First-principles data

When the gas-phase ion-pair formation e⁻ + IrOF4 → IrOF3⁺ + F⁻ + e⁻ is calculated with r2SCAN-D4//ωB97X-D3(BJ) (remark: not checked against measurements), the 0 K thermochemical threshold energy is 10.67 eV.
When the gas-phase dissociative electron attachment e⁻ + Si(OMe)3(OtBu) → Si(OMe)3⁻ + OtBu is calculated with r2SCAN-D4//ωB97X-D3(BJ) (remark: not checked against measurements), the 0 K thermochemical threshold energy is 3.85 eV.
When the gas-phase dissociative electron attachment e⁻ + ZnEt(iPr) → ZnEt + iPr⁻ is calculated with ωB97M-V//ωB97X-D3(BJ) (remark: not checked against measurements), the 0 K thermochemical threshold energy is 2.88 eV.
When dissociative electron ionisation of an isolated CrBr molecule (products: Cr, Br⁺, 2 e⁻) is calculated with ωB97M-V//ωB97X-D3(BJ) (remark: not checked against measurements; includes a large, rough spin-orbit shift), the 0 K thermochemical threshold energy is 14.98 eV.
When the gas-phase dissociative ionization e⁻ + Htriaz → triaz⁺ + H + 2 e⁻ (parent molecule: 1,3-diisopropyltriazene, triaz: the neutral radical of the 1,3-diisopropyltriazenido ligand) is calculated with B2GP-PLYP-D3(BJ)//ωB97X-D3(BJ) (remark: this method's mean absolute error is over its lab check's limit), the 0 K thermochemical threshold energy is 10.14 eV.
We ran PBE0-D3(BJ)//ωB97X-D3(BJ) on the gas-phase dissociative electron attachment e⁻ + SbH2(NHMe) → SbH(NHMe)⁻ + H (remark: not checked against measurements) and found that its 0 K thermochemical threshold energy is 1.55 eV.
We ran r2SCAN-D4//ωB97X-D3(BJ) on electron-impact cracking of Cl2O gas to ClO⁺ + Cl + 2e⁻ (remark: not checked against measurements) and found that its 0 K thermochemical threshold energy is 12.00 eV.
We ran B2GP-PLYP-D3(BJ)//ωB97X-D3(BJ) on the gas-phase dissociative electron attachment e⁻ + ZnMe(NSi2H6) → ZnMe⁻ + NSi2H6 (remark: not checked against measurements) and found that its 0 K thermochemical threshold energy is 3.40 eV.
When gas-phase negative ion formation via e⁻ + RuCl3Br → RuCl2Br + Cl⁻ is calculated with CCSD(T)//ωB97X-D3(BJ) (remark: not checked against measurements; some of this molecule's thresholds have a large triples correction; a ground state's spin is unsure), the 0 K thermochemical threshold energy is -1.13 eV.
We ran PBE0-D3(BJ)//ωB97X-D3(BJ) on the gas-phase dissociative ionization e⁻ + BCl2(StBu) → BCl2 + StBu⁺ (rearranged) + 2 e⁻ (remark: not checked against measurements) and found that its 0 K thermochemical threshold energy is 10.63 eV.
When the gas-phase dissociative ionization e⁻ + ScCl2(OiPr) → ScCl2⁺ + OiPr + 2 e⁻ is calculated with B2GP-PLYP-D3(BJ)//ωB97X-D3(BJ) (remark: not checked against measurements), the 0 K thermochemical threshold energy is 12.42 eV.
We ran B2GP-PLYP-D3(BJ)//ωB97X-D3(BJ) on the gas-phase DEA channel Ru(C2H4)(CO)3 + e⁻ → Ru(CO)3⁻ + C2H4 (remark: not checked against measurements) and found that its 0 K thermochemical threshold energy is -0.39 eV.
When the gas-phase dissociative ionization e⁻ + NHCl2 → NCl2⁺ + H + 2 e⁻ is calculated with B2GP-PLYP-D3(BJ)//ωB97X-D3(BJ) (remark: not checked against measurements), the 0 K thermochemical threshold energy is 13.29 eV.
We ran r2SCAN-D4//ωB97X-D3(BJ) on the gas-phase dissociative electron attachment e⁻ + In(Me-amd) → In + Me-amd⁻ (Me-amd: N,N'-dimethylacetamidinato) (remark: not checked against measurements) and found that its 0 K thermochemical threshold energy is 1.55 eV.
We ran ωB97M-V//ωB97X-D3(BJ) on the gas-phase dissociative electron attachment e⁻ + Ru(acac)(CO) → Ru(CO)⁻ + acac (acac: acetylacetonato) (remark: not checked against measurements) and found that its 0 K thermochemical threshold energy is 2.90 eV.
When the gas-phase dissociative electron attachment e⁻ + dmamp → (CH3)2NCH2C(CH3)2 + O⁻ (parent molecule: 1-dimethylamino-2-methyl-2-propoxyl radical) is calculated with CCSD(T)//ωB97X-D3(BJ) (remark: not checked against measurements), the 0 K thermochemical threshold energy is 2.47 eV.